Computed values

calcium vanadium oxide (CaV2O6) in C2/m; r²SCAN; V/N 13.4 Å3/atom
thallium bismuth zirconium selenide (TlBiZr2Se6) in R-3; r²SCAN; V/N 33.5 Å3/atom